Simulation summary

Q: What does r2SCAN+rVV10 give for Cs₂Se₄UY (No. 10)?
A: The volume is 33.0 Å³/atom.

Task: estimate the r²SCAN result for Ce₃Li₄Se₈Y (No. 166).
Answer: volume 24.9 Å³/atom

Q: What does r²SCAN give for LaNi₃P₂ (No. 12)?
A: The volume is 14.8 Å³/atom.

Task: estimate the r²SCAN result for ThGeN (P21/m).
Answer: volume 20.4 Å³/atom

Task: estimate the r2SCAN+rVV10 result for AgBr₆U (No. 162).
Answer: volume 32.7 Å³/atom

Q: What does r²SCAN give for Cs₂F₇Ta (No. 15)?
A: The volume is 18.8 Å³/atom.

Q: What does r²SCAN give for MgPPd (No. 189)?
A: The volume is 15.6 Å³/atom.

Task: estimate the r2SCAN+U result for BaBrCoO₂ (No. 63).
Answer: volume 22.0 Å³/atom